First-principles data

According to rSCAN, tetragonal TlMgKF4 (space group I4mm) has an orientationally averaged effective hole mass (harmonic average) of 1.098 m0.

At the DFT (r2SCAN) level, tetragonal SiO2 (space group I4/m) shows a formation energy of -2.81 eV atom⁻¹. In the lab, SiO2 (α-tridymite) shows a formation enthalpy of -909.06 kJ/mol (298 K).

According to rev-vdW-DF2, tetragonal In3BN2P2 (space group P-4m2) (remark: without LO-TO splitting) has a maximum zone-center phonon frequency (no LO-TO splitting) of 625 cm⁻¹.

According to PET-MAD-S 1.6 (machine-learned potential), orthorhombic BeHF (space group I212121) ((100) biaxial strain, ε = -2%) has a cell volume per atom of 10.1 Å^3/atom.